Computed values

Compound, Symmetry, Case, Method, Remark, Result
MgSn4Se5, C2/m, "Bi substituting for Sn (site 2 of 2), 1 in 12", r2SCAN, -, a 7.216 Å; b-axis length 4.142 Å; c 17.76 Å; relative change in mean atomic volume 0.876 %
Li6PO5Cl, F-43m, "neutral Cl interstitial, 52-atom cell, from the pure elements", LDA, doubtful: it includes the strain energy of another functional's geometry, defect formation enthalpy ΔHf 5.36 eV